Calculated properties

DFT-PBEsol run on Al substitution for Ni at the Σ11 (113)[11̄0] symmetric tilt GB in fluorite NiSi₂, 1 solute atom per 0.72 nm² (remark: not checked against measurements) finished: energy change on moving the solute from a substitutional site in bulk NiSi₂ to the most stable segregation site = -0.58 eV